According to r2SCAN, the (20-1) surface of CuAl (C2/m) (ending in Al over Cu) has a vacuum work function of 4.07 eV.
According to r2SCAN, the antiperovskite InTi3N(110) surface (terminated by TiInN over 2 Ti) has a vacuum work function of 3.63 eV.
At the r2SCAN level, the CrN(0001) surface (No. 194) (terminated by a half-occupied layer of N over Cr and N) shows a vacuum work function of 5.81 eV.
At the r2SCAN level, the C15 Rh2Yb(311) surface (terminated by Rh over Yb) shows a vacuum work function of 3.91 eV.
At the r2SCAN level, the CsCl-type HgLa(110) surface (No. 221) (terminated by HgLa over HgLa) shows a vacuum work function of 2.97 eV.
At the r2SCAN level, the Ga2Zr5C3(0001) surface (No. 166) (terminated by Ga over Zr and C) shows a vacuum work function of 4.48 eV.
At the r2SCAN level, the Cu4Si(110) surface (No. 87) (terminated by Cu over Cu) shows a vacuum work function of 4.33 eV.
According to r2SCAN, the γ′-NiFe3N(110) surface (terminated by a half-occupied layer of Fe over FeNiN) has a vacuum work function of 3.72 eV.
At the r2SCAN level, the (001) surface of ReAl6 (Cmcm) (ending in 2 Al over Al) shows a vacuum work function of 4.48 eV.
At the r2SCAN level, the InZnCaSr(100) surface (No. 216) (terminated by SrCa over ZnIn) shows a vacuum work function of 2.86 eV.
At the r2SCAN+rVV10 level, the ScSr2GeSe5(001) surface (No. 36) (terminated by a half-occupied layer of Sr over Se and Ge) shows a vacuum work function of 4.35 eV.
According to r2SCAN, the (10-11) surface of Zr3Ru4Sb (R-3m) (ending in Sb over Ru) has a vacuum work function of 4.13 eV.
According to r2SCAN, the (111) surface of Ho4NiGa12 (Im-3m) (ending in 3 Ga over Ho4Ga6) has a vacuum work function of 4.19 eV.
According to r2SCAN, the Al8Au4CaSi(103) surface (No. 99) (terminated by a half-occupied layer of Al over Al, Al and Si) has a vacuum work function of 4.27 eV.
At the r2SCAN level, the (11-21) surface of PrCuCd (P-62m) (ending in CuCd over Pr) shows a vacuum work function of 3.70 eV.
At the r2SCAN level, the (114) surface of ZrIn3 (I4/mmm) (ending in ZrIn3 over ZrIn3) shows a vacuum work function of 4.09 eV.
At the r2SCAN level, the cubic Laves phase Co2Hf(110) surface (terminated by Co over HfCo) shows a vacuum work function of 4.26 eV.
According to r2SCAN, the (10-10) surface of MgZr2C (P63/mmc) (ending in Mg (out of MgZr2) over 2 Zr (out of MgZr2) and 2 C) has a vacuum work function of 3.64 eV.
At the r2SCAN+rVV10 level, the FeGeAsO(001) surface (No. 129) (terminated by As over 2 Ge) shows a vacuum work function of 3.76 eV.
According to r2SCAN, the AgIrTi4(100) surface (No. 123) (terminated by Ti2Ag over Ti2Ir) has a vacuum work function of 3.69 eV.
According to r2SCAN, the CoMnLaSi2(101) surface (No. 119) (terminated by Si over Mn) has a vacuum work function of 4.67 eV.
At the r2SCAN level, the (100) surface of Y3RuPd2 (P4/mmm) (ending in 3 Y over RuPd2) shows a vacuum work function of 3.25 eV.
According to r2SCAN, the (310) surface of Co5Ir (C2/m) (ending in Co5Ir over Co5Ir) has a vacuum work function of 4.99 eV.
At the r2SCAN level, the Pd2MgLaGe2(0001) surface (No. 164) (terminated by La over Ge) shows a vacuum work function of 3.01 eV.